## GaZn2Ba (space group Amm2)
r²SCAN results
imaginary part of the interband dielectric function at 0.5 eV: 59
imaginary part of the interband dielectric function at 0.75 eV: 30
imaginary part of the interband dielectric function at 1 eV: 25
imaginary part of the interband dielectric function at 1.25 eV: 20
imaginary part of the interband dielectric function at 1.5 eV: 21
imaginary part of the interband dielectric function at 2 eV: 18

## SnNa3K3I8 (space group R-3m)
r2SCAN+rVV10 results
average partial charge on potassium by Bader partitioning: 0.82 e
average partial charge on sodium by Bader partitioning: 0.87 e
average partial charge on tin by Bader partitioning: 0.98 e
average partial charge on iodine by Bader partitioning: -0.76 e

## Ir2ZrMg (space group Fm-3m)
r²SCAN results
⟨V_Bader⟩(Mg): 5.0 Å^3
⟨V_Bader⟩(Zr): 11.8 Å^3
⟨V_Bader⟩(Ir): 24.1 Å^3

## Zn2PtSr (space group Pnma)
r²SCAN results
spectral position of the reflectivity minimum: 490 nm
reflectance at the local minimum of the reflection spectrum: 44 %

## Ba3Sb2O (space group Pbam)
r2SCAN+rVV10 results
elastic stiffness C44: 24.0 GPa
elastic stiffness C55: 26.8 GPa
elastic stiffness C66: 20.0 GPa

## Pb3O2(OH)Cl (space group Pmc21)
r2SCAN+rVV10 results
6s-projected electron count per Pb site in the occupied bands: 1.7
centroid of the occupied Pb 6s PDOS (E_VBM = 0): -5.82 eV
6p-projected electron count per Pb site in the occupied bands: 1.1
centroid of the occupied Pb 6p PDOS (E_VBM = 0): -2.67 eV
2p-projected electron count per O site in the occupied bands: 4.9
centroid of the occupied O 2p PDOS (E_VBM = 0): -2.73 eV

## Sn2RhLa3 (space group Pnma)
r²SCAN results
orbital-resolved DOS at E_F for La 5d (eV⁻¹ per La atom): 0.14
orbital-resolved DOS at E_F for La 4f (eV⁻¹ per La atom): 0.020
orbital-resolved DOS at E_F for Rh 4d (eV⁻¹ per Rh atom): 0.079
orbital-resolved DOS at E_F for Sn 5s (eV⁻¹ per Sn atom): 0.003
orbital-resolved DOS at E_F for Sn 5p (eV⁻¹ per Sn atom): 0.10

## RaLiB3S6 (space group Cc)
r²SCAN results
electric field gradient (EFG) V_zz at lithium nuclei: 0.043 ×10²¹ V/m²
asymmetry parameter of the electric field gradient at Li: 0.61
unsigned quadrupole coupling constant (QCC) of Li: 0.042 MHz
frequency of the uppermost Li NQR line: 0.022 MHz
electric field gradient (EFG) V_zz at radium nuclei: 9.03 ×10²¹ V/m²
asymmetry parameter of the electric field gradient at Ra: 1